Computed values

bare β-Ga2O3(010), B atom (in B2H5; bonded to 4 H and B) of reacted B2H6 (split into B2H5 (on O) and H (on Ga)), coverage 0.73 per nm²
functional: PBEsol ΔSCF on r2SCAN+rVV10 geometries
remark: not checked against measurements; the surface is metastable, as it has a lower form; other products may be lower
B 1s core-level shift with respect to B bound to 4 H and another B in gaseous B2H6: -1.42 eV

reaction MoCp2Cl2* → Mo(cyclo[CCHCHCHCH])CpCl2* + H* on Mo(110) precovered with 9.1 CO per nm², A = 1.75 nm²
functional: rev-vdW-DF2
remark: this method missed its lab check on clean surfaces' barriers; it binds differently on the clean surface
difference in gas-referenced transition-state energy between the covered and clean surfaces (covered − clean): 1.45 eV

hydroxylated wurtzite ZnO(0001), with 5.6 bridging OH per nm², surface Zn atom (bonded to 3 O, and to N of the adsorbate; 1.2 Å below the adsorbate-free surface's top heavy atom) beside intact adsorbed SiMe3(NMe2), coverage 0.92 per nm²
functional: HSE06 ΔSCF on r2SCAN+rVV10 geometries
remark: its lab check passed, but had no case like this; the slab has an unscreened polarization field; the slab's own field lowers the top's lines by roughly 0.2 eV against the substrate's; a bond of the surface opens
Zn 2p3/2 binding energy shift relative to the substrate peak: 0.82 eV

a-GaZnO (Ga:Zn = 5:1), O atom (neighbours Ga at 1.81 Å (which has 4 O), Ga at 1.83 Å (4 O), Zn at 2.08 Å (5 O); 2.68 Å from the defect) at an O vacancy (charge 0; the missing O was bonded to 3 Ga; nearest metals Ga at 1.6 Å, Ga at 1.7 Å, Ga at 2.3 Å, Ga at 3.2 Å and Ga at 3.3 Å)
functional: HSE06 on r2SCAN geometries
remark: such values missed their lab check; a learned potential made the glass; includes a lasting rearrangement of the glass; the sign means little, as η is near 1
¹⁷O quadrupole coupling C_Q (eQV_zz/h): 4.59 MHz
asymmetry parameter of the nuclear quadrupole interaction: 0.93

cubic Mo3Si (#223), interstitial P (P_i), alternative low-energy configuration, P coordinated to 1 Si and 5 Mo, 1.42 Å from the closest Si site of the defect-free lattice
functional: PBEsol on rescaled r2SCAN geometries
remark: not checked against measurements
E − E_min, E_min being r2SCAN's most stable P site (1 Si and 3 Mo neighbours, host Si off its ideal sites), without zero-point correction: -0.06 eV

amorphous multicomponent oxide with In, Ga and Zn cations in a mole ratio of 3:1:2, O atom (bonded to 3 In and 1 Zn; 3.70 Å from the defect) at an O vacancy (charge +2; the missing O was bonded to 2 In, 1 Ga and 1 Zn; nearest metals In at 2.0 Å, Ga at 2.1 Å, In at 2.6 Å, Zn at 2.8 Å and Zn at 3.2 Å)
functional: r²SCAN
remark: not checked against measurements; a learned potential made the glass; includes a lasting rearrangement of the glass; without the cell's charged background, about 0.2 eV higher per unit of positive charge; with the core hole its sign may differ
initial-state chemical shift of the O 1s binding energy from its mean in the defect-free film: 0.16 eV
initial-state contribution to the O 1s binding energy shift, referenced to the same atom with no defect present: 0.32 eV

CH3CCH/Ir(100)
functional: optB88-vdW//rev-vdW-DF2
remark: the same calculation in rev-vdW-DF2 missed its lab check
energy of adsorption (negative = exothermic): -3.55 eV
E_f (vs. CH4(g), H2(g)): 1.22 eV

w-AlN, Zn–Mg defect pair (Zn_Al–Mg_Al), minimum-energy configuration at every charge state
functional: r²SCAN
remark: not checked against measurements
charge-state -1 relaxation volume, Fermi level pinned to the valence band edge: 8.1 Å3
relaxation volume ΔV_rel of the -1 charge state, Fermi energy at the conduction band edge: 1.4 Å3
dE_f/dε_∥ ((001) biaxial strain, tension positive, charge state -1, EF = E_VBM): -327 meV/%
minimum ∂E_form/∂ε over orientations, uniaxial tension along [100] with lateral relaxation, charge state -1, Fermi level at Ev: -123 meV/%
formation energy change per unit tensile strain under [100] uniaxial stress, highest value over orientations, q = -1, EF at the valence band maximum: -114 meV/%

regular Si-Si bond with added H and OH near the interface of SiO2 on Si(001) (model 3), in the silicon, 1.6 Å away from interface 1
functional: HISS
remark: one site in one model; a lower structure may be missing; its depth differs with its charge; not checked against measurements
binding energy (positive if bound) relative to a free H atom and a free OH radical (charge +2 before and after): 6.71 eV
binding energy (positive if bound) relative to a free H atom and a free OH radical (charge 0 before and after): 5.46 eV
binding energy (positive if bound) relative to a free H atom and a free OH radical (Fermi level at the VBM of Si): 5.84 eV
binding energy (positive if bound) relative to a free H atom and a free OH radical (Fermi level at mid-gap of Si): 5.46 eV
binding energy (positive if bound) relative to a free H atom and a free OH radical (Fermi level at the CBM of Si): 5.46 eV

amorphous In-Zn oxide (In:Zn = 5:1), O atom (bonded to 3 In and 1 Zn; 3.86 Å from the defect) at interstitial H (charge +1; as a hydroxyl; nearest metals Zn at 2.5 Å, In at 2.6 Å, In at 2.7 Å, In at 2.9 Å and In at 3.1 Å)
functional: r²SCAN
remark: such values missed their lab check; a learned potential made the glass
¹⁷O quadrupole coupling C_Q (eQV_zz/h): -3.12 MHz
asymmetry parameter of the nuclear quadrupole interaction: 0.81

AlCl/Rh(100)
functional: r2SCAN+rVV10//rev-vdW-DF2
remark: the same calculation in rev-vdW-DF2 missed its lab check on binding energies
adsorption free energy in the harmonic approximation at 200 °C and 10 Pa: -3.20 eV
adsorption free energy in the harmonic approximation at 300 °C and 10 Pa: -2.96 eV
adsorption free energy in the harmonic approximation at 400 °C and 10 Pa: -2.73 eV

unpassivated Si(111)-2×2 surface with silicon adatoms, reaction AsCl3(g) → AsCl2* + Cl* (dissociative adsorption; AsCl2 goes to the Si rest atom and Cl to the Si adatom) at an adatom and the nearest rest atom (bare Si and bare Si), surface supercell of 1.54 nm²
functional: r2SCAN+rVV10
remark: not checked against measurements
adsorption energy prior to reaction, negative for binding: -0.67 eV
reaction energy relative to the separated reactants: -2.92 eV